Simulation summary

| formula | symmetry | case | theory | result |
|---|---|---|---|---|
| intermetallic Ag2PdSn | Amm2, orthorhombic | in the unit cell of Ag2InSn | optB88-vdW | DOS within ~0.2 eV of E_F 0.332 states/eV per atom; Fermi-surface average of v_F 6.296 10⁵ m/s |
| PtRh3 | Pmm2 | - | r²SCAN+SOC | DOS within ~0.2 eV of E_F 1.765 states/eV per atom; Fermi-surface average of v_F 2.981 10⁵ m/s |
| intermetallic TiSn2 | Fddd, orthorhombic | - | r²SCAN+SOC | DOS within ~0.2 eV of E_F 0.401 states/eV per atom |
| intermetallic CaScTiPt2 | I-4m2, tetragonal | - | DFT-PBEsol | DOS within ~0.2 eV of E_F 0.848 states/eV per atom; isotropic shear modulus μ (Hill approximation) 30.06 GPa; Young's modulus E in the Hill approximation 82.52 GPa; C11 137.3 GPa; C12 89.12 GPa; C13 91.96 GPa |
| LuPd2Sn | Fm-3m | - | DFT-PBEsol | DOS within ~0.2 eV of E_F 0.437 states/eV per atom; Fermi-surface average of v_F 5.726 10⁵ m/s; intraband plasma frequency ω_p (isotropic average) 4.740 eV; ρ_0λ averaged over transport directions 13.84 10⁻¹⁶ Ω m² |
| MoNb4CN4 | P3m1 | - | HISS | DOS within ~0.2 eV of E_F 0.190 states/eV per atom |
| strontium copper oxide SrCuO2 | P4/mmm, tetragonal | in the unit cell of SrAgO2 | DFT (r2SCAN) | DOS within ~0.2 eV of E_F 0.243 states/eV per atom; Fermi-surface average of v_F 5.413 10⁵ m/s |
| Al5P3BiSb | R3m | - | DFT (r2SCAN) | DOS within ~0.2 eV of E_F 0.048 states/eV per atom |